ordered AuIn0.5Al1.5 in P-4m2, no. 115, neutral Au-on-In antisite defect (Au_In), 24-atom cell / r²SCAN+D3(BJ) / average DOS within approximately ±0.4 eV of the Fermi level 0.304 states/eV per atom
HfZrCN in P4mm, Sn substituting for Zr (next to 2 C and 4 N), 1 in 12 / DFT (PBEsol) / ΔE_sub 5.90 eV
AgInSeTe in R3m, no. 160, (11-20) surface plane, 8.9 Å film / hybrid DFT (HSE06) / conduction band minimum below the vacuum level 4.57 eV
LaBS3 in P21/m, no. 11 / DFT (PBEsol) / bulk modulus B_0 47 GPa
purple gold (AuAl2), Pt-on-Al substitution (Pt_Al), 1 in 16 / DFT (PBEsol) / average DOS within approximately ±0.4 eV of the Fermi level 0.342 states/eV per atom
Hg2InSe in C2/m, no. 12 / PET-MAD-S 1.6+D3(BJ) (machine-learned potential) / G_H 6.81 GPa / isotropic Young's modulus in the Voigt–Reuss–Hill (VRH) scheme 18.48 GPa / ν_H 0.357 / polycrystalline longitudinal elastic wave velocity v_l 1.855 km s⁻¹ / S-wave velocity of the polycrystalline material 0.874 km s⁻¹ / Θ_D (elastic) 96.76 K
SrNi4O8 in R-3m, no. 166, Ge-on-O substitution (Ge_O) (site 2 of 2), 1 in 16 / DFT (r2SCAN) (remark: doubtful: the moment doesn't fit the electron count, so bands are partly filled on this k-mesh) / calculated HOMO-LUMO energy gap ΔE_HL 0.000 eV
ZrTi2Ni9 in R-3m, (0001) surface, 12.5 Å film / HSE12s (remark: doubtful: it includes the strain energy of another functional's geometry) / surface energy σ 2.26 J m-2
MoPtNi2 in I4/mmm, no. 139, (100) surface plane, 9.3 Å film / DFT (PBEsol) / average DOS within approximately ±0.2 eV of the Fermi level 0.971 states/eV per atom
Ba3ScSn2O9 in P-3m1, no. 164, S-on-O substitution (S_O) (next to 2 Sn), 1 in 18 / SCAN+rVV10 / average DOS within approximately ±0.4 eV of the Fermi level 0.556 states/eV per atom
VPd5Au2 in I4/mmm, no. 139, neutral interstitial H atom (H_i), 32-atom cell / HSE12s / DOS spin polarization near E_F 11.03 % / total magnetic moment per cell 7.94 μ_B / highest spin moment of any atom 1.972 μ_B
Sr2RuCuO6 in I4/m, no. 87, (100) surface plane, 5.2 Å film / DFT (PBEsol) / ionisation energy 4.86 eV
CuZnGaSe3 in Cm, no. 8, (010) surface plane, 5.9 Å film / HISS / calculated E_gap 2.29 eV
CuBiO3, (001) film, about 13 Å thick (on the ordered crystal's own axes), with As for the outermost Bi / DFT (r2SCAN) / conduction band minimum below the vacuum level 5.90 eV
Ba2OsInO6 in Fm-3m, no. 225, Sr-on-Ba substitution (Sr_Ba), 1 in 8 / DFT (PBEsol) (remark: not the ground state) / total magnetic moment per cell 12 μ_B / highest spin moment of any atom 1.482 μ_B
ScPbIO6 in P312, no. 149, neutral native Sc interstitial (Sc_i), 27-atom cell / optB88-vdW / total magnetic moment per cell 1 μ_B / highest spin moment of any atom 0.136 μ_B
Cu4Zn3 in I4/mmm, no. 139, Ga-on-Zn substitution (Ga_Zn) (next to 6 Cu and 8 Zn), 1 in 15 / DFT (r2SCAN) / average DOS within approximately ±0.4 eV of the Fermi level 0.245 states/eV per atom
EuZn2Sb2 in P-3m1, no. 164, Ga-on-Zn substitution (Ga_Zn), under -2% of biaxial strain in the (0001) plane (on the ordered crystal's own axes), 1 in 12 / hybrid DFT (HSE06) / average DOS within approximately ±0.4 eV of the Fermi level 0.129 states/eV per atom / DOS spin polarization near E_F 24.09 % / total magnetic moment per cell 42.34 μ_B / highest spin moment of any atom 6.935 μ_B
BiGaO3 in Pnma, no. 62 / PBEsol+D3(BJ) / calculated E_gap 2.91 eV
Hf4NiSi in P4/mcc, no. 124, Al-on-Ni substitution (Al_Ni), 1 in 4 / hybrid DFT (HSE06) (remark: doubtful: it includes the strain energy of another functional's geometry) / ΔE_sub 0.15 eV
LiLa2FeO6 in R-3, no. 148, Ti-on-La substitution (Ti_La), 1 in 8 / MS0 (remark: not the ground state; doubtful: it includes the strain energy of another functional's geometry) / ΔE_sub 1.59 eV
Y2AgNi3Ge4 in C222, Si substituting for Ge (site 2 of 3), 1 in 12 / DFT (PBEsol) / average DOS within approximately ±0.4 eV of the Fermi level 0.472 states/eV per atom
SrZn2AlSi in I4mm, no. 107 / DFT (r2SCAN) / lattice parameter a 4.290 Å / cell length c 10.77 Å
RhTe6Cl3 in R-3c, no. 167 / HSE06+D3(BJ) / calculated largest energy gap near the Fermi level 1.651 eV / calculated HOMO-LUMO energy gap ΔE_HL 1.651 eV